With rVV10, we obtain for substitutional Bi on the Te site (Bi_Te) (next to 3 W) in ordered W0.5Mo0.5Te2 (space group P-6m2) (site fraction 1/16) a substitutional energy of 1.48 eV.

Calculations on substitutional I on the Se site (I_Se) in cubic PdSe2 (site fraction 1/16) with WC (remark: doubtful: it includes the strain energy of another functional's geometry) yield a substitutional energy of 0.56 eV.

Calculations on substitutional Sn on the Mn site (Sn_Mn) in MnZnS2 (space group P3m1) (site fraction 1/9) with PBEsol (remark: not the ground state) yield a substitutional energy of 0.69 eV.

With revPBE, we obtain for substitutional O on the N site (O_N) (next to 3 Si and 1 Zn) in ZnSiN2 (space group P3m1) (site fraction 1/18) (remark: doubtful: it includes the strain energy of another functional's geometry) a substitutional energy of 0.02 eV.

Calculations on substitutional O on the N site (O_N) (next to 1 Ge and 2 Si) in ordered Ge0.5Si2.5N4 (space group I-4) (site fraction 1/16) with MACE-MPA-0 (machine-learned potential) yield a substitutional energy of -1.97 eV.

Calculations on substitutional Bi on the Te site (Bi_Te) (site 2 of 4) in WMo3Se4Te4 (space group P3m1) (site fraction 1/12) with rVV10 yield a substitutional energy of 1.25 eV.

With PBE, we obtain for Pb substituting for Ga in CdInGaSe4 (space group I-4) (1 in 5) a substitutional energy of 1.38 eV.

Calculations on substitutional Re on the Mo site (Re_Mo) in a sheet of MoS2 (site fraction 1/12) with RPBE (remark: doubtful: it includes the strain energy of another functional's geometry) yield a substitutional energy of 1.80 eV.

Calculations on substitutional Ti on the Bi site (Ti_Bi) (site 1 of 2) in Bi2GaAlO6 (space group R3) (site fraction 1/8) with r2SCAN yield a substitutional energy of -3.19 eV.

Calculations on substitutional Li on the Ni site (Li_Ni) in B2 NiGa (site fraction 1/16) with MACE-MPA-0 (machine-learned potential) yield a substitutional energy of 0.17 eV.

Calculations on substitutional Br on the S site (Br_S) in SnS2 (space group I41/amd) (site fraction 1/16) with vdW-DF-cx (remark: doubtful: it includes the strain energy of another functional's geometry) yield a substitutional energy of -0.16 eV.

With r2SCAN, we obtain for B substituting for C in Si3C (space group R-3m) (1 in 8) (remark: doubtful) a substitutional energy of -0.85 eV.

With optB88-vdW, we obtain for O substituting for N (next to 3 In and 3 Sc) in Sc2InN3 (space group P-3m1) (1 in 12) (remark: doubtful: it includes the strain energy of another functional's geometry) a substitutional energy of -2.63 eV.

With r2SCAN, we obtain for Co substituting for Ni in rammelsbergite (NiAs2) (space group Pnnm) (1 in 8) a substitutional energy of -0.05 eV.

With PET-MAD-S 1.6 (machine-learned potential), we obtain for substitutional In on the Sn site (In_Sn) (site 1 of 2) in Li3Ag3Sn2 (space group Pmm2) (site fraction 1/8) a substitutional energy of 0.13 eV.

Calculations on substitutional As on the S site (As_S) (site 5 of 8) in NbWMo2S8 (space group P1) (site fraction 1/24) with PET-MAD-S 1.6 (machine-learned potential) (remark: doubtful: it includes the strain energy of another functional's geometry) yield a substitutional energy of 1.54 eV.

With LDA, we obtain for substitutional I on the Te site (I_Te) (next to 3 Ga) in InGaSeTe (space group P3m1) (site fraction 1/8) (remark: doubtful: it includes the strain energy of another functional's geometry) a substitutional energy of 0.28 eV.

With AM05, we obtain for substitutional Al on the Mg site (Al_Mg) in Mg4SnSiO8 (space group F-43m) (site fraction 1/8) (remark: doubtful: it includes the strain energy of another functional's geometry) a substitutional energy of 0.90 eV.

Calculations on N substituting for C (site 1 of 2) in Zr5Al2C3 (space group C2/m) (1 in 9) with PET-OMat-S (machine-learned potential) yield a substitutional energy of -1.86 eV.

With SevenNet-0 (machine-learned potential), we obtain for Bi on a lattice site (Bi_Si) in c-Si (site fraction 1/54) a substitutional energy of 1.00 eV.

Calculations on substitutional Ag on the Pb site (Ag_Pb) (next to 4 S and 2 Te) in Pb6S3SeTe2 (space group P2/m) (site fraction 1/12) with r2SCAN (remark: doubtful: it includes the strain energy of another functional's geometry) yield a substitutional energy of 1.41 eV.

With optB88-vdW, we obtain for substitutional Au on the Hg site (Au_Hg) in B2 LiHg (site fraction 1/16) (remark: doubtful) a substitutional energy of -0.45 eV.

With PBE+D3, we obtain for substitutional O on the N site (O_N) (site 3 of 4) in GeSi2N4 (space group R3m) (site fraction 1/16) (remark: doubtful: it includes the strain energy of another functional's geometry) a substitutional energy of -0.37 eV.

With MACE-MPA-0+D3(BJ) (machine-learned potential), we obtain for substitutional Zr on the Ti site (Zr_Ti) (next to 3 S and 3 Se) in TiSnS3Se (space group P3m1) (site fraction 1/6) a substitutional energy of -0.77 eV.

With rev-vdW-DF2, we obtain for substitutional Br on the S site (Br_S) (next to 1 Zr) in Pb2ZrTiO4S2 (space group I4mm) (site fraction 1/6) (remark: doubtful: it includes the strain energy of another functional's geometry) a substitutional energy of 0.83 eV.

Calculations on substitutional Bi on the Ti site (Bi_Ti) in Zn2TiO4 (space group P4322) (site fraction 1/4) with PBEsol yield a substitutional energy of 7.17 eV.

Calculations on substitutional vanadium on the W site in WReO6 (space group Fm-3m) (site fraction 1/4) with PBE (remark: doubtful: the cell isn't fully relaxed) yield a substitutional energy of 1.02 eV.

With PET-OMAD-S (machine-learned potential), we obtain for substitutional Ga on the Si site (Ga_Si) (next to 3 Ge, 3 Mo, 2 Si and 2 W) in WMo3Ge4Si4 (space group P4mm) (site fraction 1/8) a substitutional energy of 0.54 eV.

Calculations on substitutional Al on the C site (Al_C) in LiC (space group Immm) (1-in-16 doping, with -1.5% equibiaxial strain parallel to (100)) with revPBE (remark: doubtful: it includes the strain energy of another functional's geometry) yield a substitutional energy of 3.48 eV.

With PBE, we obtain for Pd substituting for Cu in BaCu2As2 (space group I4/mmm) (1 in 10) (remark: doubtful: it includes the strain energy of another functional's geometry) a substitutional energy of -0.61 eV.

With rVV10, we obtain for Br substituting for S in PdSeS (space group P21/c) (1 in 8) a substitutional energy of 0.48 eV.

Calculations on Pb substituting for Al in GaAlAs2 (space group Pmn21) (1 in 8) with PET-OMat-S (machine-learned potential) yield a substitutional energy of 1.75 eV.